DFT results

PBEsol predicts that the band of the C-C stretch of CH3 bonded to C (mixed with the rock of CH3 bonded to C; N-C stretch of CH3 bonded to N; the higher in wavenumber of 2 such; one mode per cell) at the reacting site after the step Hf(NEtMe)4 → Hf(NEtMe)3* + NEtMe* on adsorbate-free β-Si3N4(0001) surface (A_cell = 1.5 nm²) (remark: such values missed their lab check in r2SCAN+rVV10; the product may have lower forms) has a harmonic vibrational wavenumber ν̃ of 982 cm-1.